DFT results

1. SiO2 on Si0.75Ge0.25(110) strained to Si, Si atom (bonded to 4 O at 1.57 to 1.74 Å; 2.3 Å from the defect's centre; 2.3 Å into the amorphous SiO2 from the interface) at interstitial H (charge +1; 1.2 Å into the amorphous SiO2 from the interface) in a stack: PBEsol ΔSCF on HSE06 geometries (remark: atoms' shifts narrowly missed their lab check; one small model of the interface; the frozen core made Si's shifts 12% too large in test molecules) change in the same atom's Si 2p binding energy on introducing the defect 1.23 eV, Si 2p core-level shift in the initial-state approximation, with respect to the same atom in the absence of the defect 1.24 eV, contribution of final-state screening to the silicon 2p XPS shift compared with the same atom without the defect -0.01 eV
2. HfO2/SiO2 on Si0.75Ge0.25(001) strained to Si, Si atom (bonded to 1 H at 1.48 Å, 2 Si at 2.34 to 2.36 Å and 1 Ge at 2.39 Å; bonded to the added H; 1.5 Å into the Si0.75Ge0.25 from the Si0.75Ge0.25/SiO2 interface at the channel's upper face) at a Si vacancy with added 3 H (charge 0; spin moment 1 μB; 2.9 Å into the Si0.75Ge0.25 from the Si0.75Ge0.25/SiO2 interface at the channel's upper face) in a stack: PBEsol ΔSCF on HSE06 geometries (remark: atoms' shifts narrowly missed their lab check; one small model of the interface; the alloy is an ordered stand-in; the mean of any spin-split line; the frozen core made Si's shifts 12% too large in test molecules) Si 2p core-level shift relative to the mean binding energy inside defect-free Si0.75Ge0.25 -0.18 eV
3. HfO2/SiO2 bilayer on (110) silicon, Si atom (bonded to 3 O at 1.63 to 1.73 Å; 1.4 Å from the defect's centre; 0.9 Å into the amorphous SiO2 from the SiO2/HfO2 interface nearest the channel's upper face) at an O vacancy (charge 0; 1.0 Å into the amorphous SiO2 from the SiO2/HfO2 interface nearest the channel's upper face) in a stack: PBEsol ΔSCF on HSE06 geometries (remark: atoms' shifts narrowly missed their lab check; one small model of the interface; the frozen core made Si's shifts 12% too large in test molecules; includes this model's interface dipole) ΔBE(Si 2p) vs. the interior mean of defect-free Si 2.18 eV, initial-state contribution to the Si 2p core-level shift relative to the mean line position inside the defect-free Si 0.82 eV, final-state relaxation part of the Si 2p chemical shift vs. the average line inside defect-free silicon 1.36 eV
4. diamond cubic Si, substitutional Se adjacent to substitutional Au, charge -1, atom: Si with 3 Si at 2.32 to 2.33 Å and 1 Au at 2.34 Å, 2.3 Å from the defect: r²SCAN ΔSCF (remark: such values missed their lab check; one k-point can split like atoms by about 0.3 eV; the frozen core may make Si's shifts 10 to 20% too large) ΔBE(Si 2p) vs. defect-free bulk -1.06 eV, initial-state contribution to the Si 2p core-level shift relative to the perfect crystal -1.03 eV, final-state contribution to the Si 2p core-level shift relative to the perfect crystal -0.03 eV
5. cubic BAs [F-43m], Be on B's site next to Si on B's site, charge 0, atom: Si with 4 As at 2.26 to 2.29 Å, part of the defect: PBEsol ΔSCF on r²SCAN geometries (remark: such values missed their lab check; one k-point can split like atoms by about 0.3 eV; the frozen core may make Si's shifts 10 to 20% too large) Si 2p core-level binding energy shift relative to substitutional Si on the B site in charge state +1 -0.42 eV
6. SiO2 on (11-20) 4H-SiC, Si atom (bonded to 1 O at 1.83 Å and 3 C at 1.85 to 1.86 Å; 1.9 Å from the defect's centre; 2.3 Å into the 4H-SiC from the interface) at a C vacancy (charge +1; spin moment 1 μB; 2.2 Å into the 4H-SiC from the interface) in a stack: PBEsol ΔSCF on HSE06 geometries (remark: atoms' shifts narrowly missed their lab check; one small model of the interface; the mean of any spin-split line; atoms move off their sites; the frozen core made Si's shifts 12% too large in test molecules) Si 2p XPS peak shift toward higher binding energy relative to the mean line inside defect-free 4H-SiC 1.36 eV
7. a-HfO2/a-SiO2 stack, Si atom (bonded to 4 O at 1.59 to 1.71 Å; 3.8 Å from the defect's centre; 0.9 Å into the amorphous SiO2 from the interface) at interstitial O (charge 0; 0.7 Å into the amorphous SiO2 from the interface) in a stack: HSE06 ΔSCF (remark: atoms' shifts narrowly missed their lab check; one small model of the interface; includes a wider rearrangement of the stack; atoms move off their sites; the frozen core made Si's shifts 12% too large in test molecules) change in the same atom's Si 2p binding energy on introducing the defect -0.09 eV
8. 4H-SiC [P63mc], Ga on Si's site next to interstitial C, 4H polytype, charge +1, on the Si site with 4 C at 1.89 to 1.90 Å and the C site with 4 Si at 1.89 Å, atom: Si with 4 C at 1.85 to 1.87 Å, 2.6 Å from the defect: r²SCAN ΔSCF (remark: such values missed their lab check; the frozen core may make Si's shifts 10 to 20% too large) silicon 2p core-electron binding energy minus its value at the same site in the defect-free lattice 0.82 eV, Si 2p core-level binding energy shift relative to the average over Si sites in the perfect crystal 0.84 eV, Si 2p BE shift due to initial-state effects, relative to the same lattice site in the pristine bulk 0.84 eV, screening contribution to the Si 2p binding-energy shift with respect to the corresponding site in the pristine crystal -0.02 eV
9. SiO2/Si(001) (model 2), Si atom (bonded to 4 O at 1.62 to 1.65 Å; 3.9 Å from the defect's centre; 2.3 Å into the amorphous SiO2 from the other interface) at interstitial H (charge +1; 5.4 Å into the amorphous SiO2 from the interface) in a stack: PBEsol ΔSCF on HSE06 geometries (remark: atoms' shifts narrowly missed their lab check; one small model of the interface; the frozen core made Si's shifts 12% too large in test molecules; includes this model's interface dipole) ΔBE(Si 2p) vs. the interior mean of defect-free Si 4.66 eV, initial-state contribution to the Si 2p core-level shift relative to the mean line position inside the defect-free Si 2.58 eV, final-state relaxation part of the Si 2p chemical shift vs. the average line inside defect-free silicon 2.08 eV
10. wurtzite ZnO, Zn-site Si adjacent to Zn-site Ag, charge +1, atom: Si with 4 O at 1.63 to 1.67 Å, part of the defect: HSE06 ΔSCF on r²SCAN geometries (remark: such values missed their lab check; the frozen core may make Si's shifts 10 to 20% too large) Si 2p core-level binding energy shift relative to substitutional Si on the Zn site in charge state +2 -0.50 eV
11. SiO2 with an underlying Si3N4 layer, Si atom (bonded to 4 N at 1.66 to 1.74 Å; 3.1 Å from the defect's centre; 6.8 Å into the amorphous Si3N4 from the other interface) at an N vacancy (charge -3; 4.6 Å into the amorphous Si3N4 from the interface) in a stack: HSE06 ΔSCF (remark: atoms' shifts narrowly missed their lab check; one small model of the interface; atoms move off their sites; the frozen core made Si's shifts 12% too large in test molecules) change in the same atom's Si 2p binding energy on introducing the defect -3.05 eV
12. amorphous SiO2 on amorphous InGaZnO4, Si atom (bonded to 3 O at 1.61 to 1.65 Å and 1 S at 2.13 Å; bonded to the added S; 0.2 Å into the amorphous SiO2 from the interface) at an O vacancy with added S (charge 0; 0.7 Å into the amorphous InGaZnO4 from the interface) in a stack: PBEsol ΔSCF on HSE06 geometries (remark: atoms' shifts narrowly missed their lab check; one small model of the interface; the frozen core made Si's shifts 12% too large in test molecules) change in the same atom's Si 2p binding energy on introducing the defect -0.14 eV, Si 2p core-level shift in the initial-state approximation, with respect to the same atom in the absence of the defect 0.11 eV, contribution of final-state screening to the silicon 2p XPS shift compared with the same atom without the defect -0.25 eV